Computed values

When a Ga atom (neighbours O at 1.85, 1.87 and 1.89 Å; H at 1.56 Å; nearest metal Ga at 3.05 Å; 1.56 Å from the defect) at an O vacancy holding one H (charge -1; as H on metal; the missing O was bonded to 1 In and 2 Ga; nearest metals Ga at 1.7 Å, In at 1.8 Å, Ga at 2.2 Å, Ga at 3.2 Å and Ga at 3.3 Å) in amorphous ternary oxide containing indium and gallium in a mole ratio of 1 to 5 is calculated with r²SCAN (remark: not checked against measurements; a learned potential made the glass; metals trap two of the electrons, and in HSE06 such forms are almost never as stable as charge +1; without the cell's charged background, about 0.2 eV higher per unit of positive charge; with the core hole its sign may differ), the Ga 1s BE shift (initial state only) vs. mean Ga BE of the defect-free film is 0.20 eV and the initial-state Ga 1s core-level binding energy shift relative to the same atom in the defect-free structure is 0.06 eV.
We ran r²SCAN on a Ga atom (bonded to 4 O; to 5 O without the defect; 2.18 Å from the defect) at an O vacancy with one H 2.8 Å away (charge -1; as H on metal; the missing O was bonded to 2 In, 1 Ga and 1 Zn; the metals nearest to the vacant site are In at 1.5 Å, In at 2.1 Å, Zn at 2.2 Å, Ga at 2.2 Å and Ga at 3.4 Å) in non-crystalline In–Ga–Zn oxide with [In]:[Ga]:[Zn] = 3:1:2 (remark: not checked against measurements; a learned potential made the glass; metals trap two of the electrons, and in HSE06 such forms are almost never as stable as charge +1; without the cell's charged background, about 0.2 eV higher per unit of positive charge; with the core hole its sign may differ) and found that its Ga 1s BE shift (initial state only) vs. mean Ga BE of the defect-free film is 0.39 eV and its initial-state Ga 1s core-level binding energy shift relative to the same atom in the defect-free structure is 0.23 eV.
When a Ga atom (bonded to 4 O; 2.71 Å from the defect) at an O vacancy with one H 4.1 Å away (charge -1; as H on metal; the missing O was bonded to 3 In and 1 Ga; the metals nearest to the vacant site are In at 1.6 Å, In at 1.7 Å, In at 2.5 Å, In at 3.3 Å and In at 3.4 Å) in non-crystalline In–Ga–Zn oxide with [In]:[Ga]:[Zn] = 4:1:1 is calculated with r²SCAN (remark: not checked against measurements; a learned potential made the glass; it may ionize in a larger cell; metals trap two of the electrons, and in HSE06 such forms are almost never as stable as charge +1; without the cell's charged background, about 0.2 eV higher per unit of positive charge; with the core hole its sign may differ), the Ga 1s BE shift (initial state only) vs. mean Ga BE of the defect-free film is -0.66 eV and the initial-state Ga 1s core-level binding energy shift relative to the same atom in the defect-free structure is -0.65 eV.
We ran r²SCAN on a Ga atom (neighbours O at 1.83, 1.86 and 1.91 Å; H at 1.60 Å; nearest metal In at 2.94 Å; 1.6 Å from the defect) at an O vacancy with one H 2.0 Å away (charge -1; as H on metal; the missing O was bonded to 3 In and 1 Ga; the metals nearest to the vacant site are Ga at 1.8 Å, In at 1.8 Å, In at 2.2 Å, In at 2.4 Å and Ga at 3.8 Å) in non-crystalline In–Ga–Zn oxide with [In]:[Ga]:[Zn] = 3:2:1 (remark: not checked against measurements; a learned potential made the glass; it may ionize in a larger cell; metals trap two of the electrons, and in HSE06 such forms are almost never as stable as charge +1; without the cell's charged background, about 0.2 eV higher per unit of positive charge; with the core hole its sign may differ) and found that its Ga 1s BE shift (initial state only) vs. mean Ga BE of the defect-free film is 0.07 eV and its initial-state Ga 1s core-level binding energy shift relative to the same atom in the defect-free structure is 0.10 eV.
We ran r²SCAN on a Ga atom (bonded to 4 O; 3.55 Å from the defect) at an O vacancy holding one H (charge -1; as H on metal; the missing O was bonded to 2 Ga and 1 Zn; nearest metals Ga at 1.7 Å, Ga at 2.0 Å, Zn at 2.2 Å, Ga at 3.6 Å and Ga at 3.6 Å) in amorphous Ga-Zn oxide (Ga:Zn = 1:1) (remark: not checked against measurements; a learned potential made the glass; metals trap two of the electrons; without the cell's charged background, about 0.2 eV higher per unit of positive charge; with the core hole its sign may differ) and found that its Ga 1s BE shift (initial state only) vs. mean Ga BE of the defect-free film is 0.19 eV and its initial-state Ga 1s core-level binding energy shift relative to the same atom in the defect-free structure is 0.07 eV.
We ran r²SCAN on a Ga atom (bonded to 4 O; 3.92 Å from the defect) at an O vacancy (charge 0; the missing O was bonded to 1 In, 1 Ga and 2 Zn; nearest metals In at 1.5 Å, Zn at 1.8 Å, Ga at 2.0 Å, Zn at 2.5 Å and Ga at 3.6 Å) in non-crystalline In–Ga–Zn oxide with [In]:[Ga]:[Zn] = 1:3:2 (remark: not checked against measurements; a learned potential made the glass; with the core hole its sign may differ) and found that its Ga 1s BE shift (initial state only) vs. mean Ga BE of the defect-free film is -0.29 eV and its initial-state Ga 1s core-level binding energy shift relative to the same atom in the defect-free structure is -0.04 eV.
We ran r²SCAN on a Ga atom (bonded to 4 O; 2.93 Å from the defect) at an O vacancy holding one H (charge +1; as H on metal; the missing O was bonded to 2 Ga and 1 Zn; nearest metals Ga at 1.8 Å, Ga at 2.2 Å, Zn at 2.4 Å, Ga at 2.9 Å and Ga at 3.1 Å) in amorphous ternary oxide containing gallium and zinc in a mole ratio of 5 to 1 (remark: not checked against measurements; a learned potential made the glass; without the cell's charged background, about 0.2 eV higher per unit of positive charge; with the core hole its sign may differ) and found that its Ga 1s BE shift (initial state only) vs. mean Ga BE of the defect-free film is 0.04 eV and its initial-state Ga 1s core-level binding energy shift relative to the same atom in the defect-free structure is 0.00 eV.
We ran r²SCAN on a Ga atom (with a share of the trapped electrons; neighbours O at 1.83, 1.86 and 1.96 Å; nearest metal In at 2.62 Å; 3.91 Å from the defect) at interstitial H (charge -1; as a hydroxyl; nearest metals Zn at 2.4 Å, Ga at 2.4 Å, Ga at 2.4 Å, Ga at 2.5 Å and Ga at 2.7 Å) in non-crystalline In–Ga–Zn oxide with [In]:[Ga]:[Zn] = 1:4:1 (remark: not checked against measurements; a learned potential made the glass; metals trap two of the electrons, and in HSE06 such forms are almost never as stable as charge +1; includes a lasting rearrangement of the glass; without the cell's charged background, about 0.2 eV higher per unit of positive charge; with the core hole its sign may differ) and found that its Ga 1s BE shift (initial state only) vs. mean Ga BE of the defect-free film is -0.14 eV and its initial-state Ga 1s core-level binding energy shift relative to the same atom in the defect-free structure is -0.59 eV.
When a Ga atom (with a share of the trapped electrons; neighbours O at 1.88, 1.92 and 1.96 Å; nearest metal In at 2.77 Å; 1.6 Å from the defect) at an O vacancy (charge 0; the missing O was bonded to 2 In and 1 Ga; nearest metals Ga at 1.6 Å, In at 2.0 Å, In at 2.6 Å, In at 3.1 Å and In at 3.4 Å) in amorphous ternary oxide containing indium and gallium in a mole ratio of 2 to 1 is calculated with r²SCAN (remark: not checked against measurements; a learned potential made the glass; with the core hole its sign may differ), the Ga 1s BE shift (initial state only) vs. mean Ga BE of the defect-free film is 0.15 eV and the initial-state Ga 1s core-level binding energy shift relative to the same atom in the defect-free structure is 0.19 eV.
When a Ga atom (bonded to 4 O; 3.43 Å from the defect) at interstitial H (charge -1; as H on metal; nearest metals Ga at 1.6 Å, Ga at 2.7 Å, Zn at 2.8 Å, Zn at 3.0 Å and Ga at 3.0 Å) in amorphous ternary oxide containing gallium and zinc in a mole ratio of 2 to 1 is calculated with r²SCAN (remark: not checked against measurements; a learned potential made the glass; usually not the lowest form at this charge; includes a lasting rearrangement of the glass; without the cell's charged background, about 0.2 eV higher per unit of positive charge; with the core hole its sign may differ), the Ga 1s BE shift (initial state only) vs. mean Ga BE of the defect-free film is -0.36 eV and the initial-state Ga 1s core-level binding energy shift relative to the same atom in the defect-free structure is 0.00 eV.
We ran r²SCAN on a Ga atom (bonded to 5 O; to 6 O without the defect; 3.94 Å from the defect) at an O vacancy (charge +2; the missing O was bonded to 1 In and 2 Ga; nearest metals Ga at 2.1 Å, Ga at 2.2 Å, In at 2.9 Å, In at 3.3 Å and Ga at 3.4 Å) in amorphous ternary oxide containing indium and gallium in a mole ratio of 1 to 2 (remark: not checked against measurements; a learned potential made the glass; without the cell's charged background, about 0.2 eV higher per unit of positive charge; with the core hole its sign may differ) and found that its Ga 1s BE shift (initial state only) vs. mean Ga BE of the defect-free film is 0.71 eV and its initial-state Ga 1s core-level binding energy shift relative to the same atom in the defect-free structure is 0.65 eV.
We ran r²SCAN on a Ga atom (bonded to 4 O; 3.89 Å from the defect) at an O vacancy (charge +2; the missing O was bonded to 3 In; nearest metals In at 2.4 Å, In at 2.6 Å, In at 2.8 Å, In at 2.8 Å and Ga at 2.9 Å) in amorphous ternary oxide containing indium and gallium in a mole ratio of 3 to 1 (remark: not checked against measurements; a learned potential made the glass; without the cell's charged background, about 0.2 eV higher per unit of positive charge; with the core hole its sign may differ) and found that its Ga 1s BE shift (initial state only) vs. mean Ga BE of the defect-free film is 0.05 eV and its initial-state Ga 1s core-level binding energy shift relative to the same atom in the defect-free structure is 0.09 eV.
When a Ga atom (bonded to 4 O; to 5 O without the defect; 2.47 Å from the defect) at an O vacancy (charge +2; the missing O was bonded to 4 Ga; nearest metals Ga at 2.1 Å, Ga at 2.2 Å, Ga at 2.3 Å, Ga at 2.5 Å and Ga at 3.4 Å) in a-Ga2O3 is calculated with r²SCAN (remark: not checked against measurements; a learned potential made the glass; without the cell's charged background, about 0.2 eV higher per unit of positive charge; with the core hole its sign may differ), the Ga 1s BE shift (initial state only) vs. mean Ga BE of the defect-free film is 0.10 eV and the initial-state Ga 1s core-level binding energy shift relative to the same atom in the defect-free structure is 0.46 eV.
We ran r²SCAN on a Ga atom (bonded to 4 O; 3.33 Å from the defect) at an O vacancy (charge 0; the missing O was bonded to 1 Ga and 2 Zn; nearest metals Zn at 1.6 Å, Ga at 1.6 Å, Zn at 2.1 Å, Zn at 3.3 Å and Ga at 3.3 Å) in non-crystalline In–Ga–Zn oxide with [In]:[Ga]:[Zn] = 1:1:2 (remark: not checked against measurements; a learned potential made the glass; includes a lasting rearrangement of the glass; with the core hole its sign may differ) and found that its Ga 1s BE shift (initial state only) vs. mean Ga BE of the defect-free film is -0.17 eV and its initial-state Ga 1s core-level binding energy shift relative to the same atom in the defect-free structure is -0.17 eV.
We ran r²SCAN on a Ga atom (bonded to 5 O; 3.74 Å from the defect) at an O vacancy (charge +2; the missing O was bonded to 3 Ga; nearest metals Ga at 2.0 Å, Ga at 2.2 Å, Ga at 2.3 Å, Ga at 3.2 Å and In at 3.5 Å) in amorphous ternary oxide containing indium and gallium in a mole ratio of 1 to 1 (remark: not checked against measurements; a learned potential made the glass; without the cell's charged background, about 0.2 eV higher per unit of positive charge; with the core hole its sign may differ) and found that its Ga 1s BE shift (initial state only) vs. mean Ga BE of the defect-free film is -0.20 eV and its initial-state Ga 1s core-level binding energy shift relative to the same atom in the defect-free structure is 0.04 eV.
When a Ga atom (bonded to 5 O; to 4 O without the defect; 2.46 Å from the defect) at interstitial H (charge -1; as a hydroxyl; nearest metals Ga at 2.5 Å, Zn at 2.7 Å, Ga at 2.8 Å, Zn at 2.9 Å and In at 2.9 Å) in amorphous In-Ga-Zn oxide (In:Ga:Zn = 1:3:6) is calculated with r²SCAN (remark: not checked against measurements; a learned potential made the glass; metals trap two of the electrons, and in HSE06 such forms are almost never as stable as charge +1; includes a lasting rearrangement of the glass; without the cell's charged background, about 0.2 eV higher per unit of positive charge; with the core hole its sign may differ), the Ga 1s BE shift (initial state only) vs. mean Ga BE of the defect-free film is -0.30 eV and the initial-state Ga 1s core-level binding energy shift relative to the same atom in the defect-free structure is -0.33 eV.
When a Ga atom (neighbours O at 1.88, 1.88, 1.95, 2.02 and 2.08 Å; nearest metal Ga at 2.78 Å; 3.63 Å from the defect) at an O vacancy (charge +2; the missing O was bonded to 1 In and 3 Ga; nearest metals In at 2.0 Å, Ga at 2.3 Å, Ga at 2.3 Å, Ga at 2.6 Å and Ga at 3.4 Å) in non-crystalline In–Ga–Zn oxide with [In]:[Ga]:[Zn] = 1:2:1 is calculated with r²SCAN (remark: not checked against measurements; a learned potential made the glass; includes a lasting rearrangement of the glass; without the cell's charged background, about 0.2 eV higher per unit of positive charge; with the core hole its sign may differ), the Ga 1s BE shift (initial state only) vs. mean Ga BE of the defect-free film is 0.53 eV and the initial-state Ga 1s core-level binding energy shift relative to the same atom in the defect-free structure is 0.30 eV.
When a Ga atom (with a share of the trapped electrons; neighbours O at 1.89, 1.90 and 1.95 Å; nearest metal Zn at 2.34 Å; 1.94 Å from the defect) at an O vacancy (charge 0; the missing O was bonded to 2 Ga and 1 Zn; nearest metals Zn at 1.5 Å, Ga at 1.9 Å, Ga at 2.4 Å, Ga at 2.9 Å and Zn at 3.2 Å) in amorphous ternary oxide containing gallium and zinc in a mole ratio of 1 to 2 is calculated with r²SCAN (remark: not checked against measurements; a learned potential made the glass; includes a lasting rearrangement of the glass; with the core hole its sign may differ), the Ga 1s BE shift (initial state only) vs. mean Ga BE of the defect-free film is -0.48 eV and the initial-state Ga 1s core-level binding energy shift relative to the same atom in the defect-free structure is -0.38 eV.
We ran r²SCAN on a Ga atom (bonded to 4 O; 3.60 Å from the defect) at an O vacancy (charge 0; the missing O was bonded to 1 In and 2 Ga; nearest metals Ga at 1.6 Å, In at 1.7 Å, Ga at 2.8 Å, Ga at 3.2 Å and Ga at 3.6 Å) in amorphous In-Ga-Zn oxide (In:Ga:Zn = 2:3:1) (remark: not checked against measurements; a learned potential made the glass; includes a lasting rearrangement of the glass; with the core hole its sign may differ) and found that its Ga 1s BE shift (initial state only) vs. mean Ga BE of the defect-free film is 0.14 eV and its initial-state Ga 1s core-level binding energy shift relative to the same atom in the defect-free structure is -0.19 eV.
We ran r²SCAN on a Ga atom (with a share of the trapped electrons; neighbours O at 1.94, 1.98, 2.07 and 2.25 Å; nearest metal Zn at 2.53 Å; 1.91 Å from the defect) at an O vacancy holding one H (charge -1; as H on metal; the missing O was bonded to 1 In, 1 Ga and 2 Zn; nearest metals Zn at 1.3 Å, Ga at 1.9 Å, Zn at 1.9 Å, In at 2.6 Å and Ga at 3.2 Å) in amorphous InGaZnO4 (cooled at 3 K/ps) (remark: not checked against measurements; a learned potential made the glass; it may ionize in a larger cell; metals trap two of the electrons, and in HSE06 such forms are almost never as stable as charge +1; without the cell's charged background, about 0.2 eV higher per unit of positive charge; with the core hole its sign may differ) and found that its Ga 1s BE shift (initial state only) vs. mean Ga BE of the defect-free film is 0.09 eV and its initial-state Ga 1s core-level binding energy shift relative to the same atom in the defect-free structure is -0.14 eV.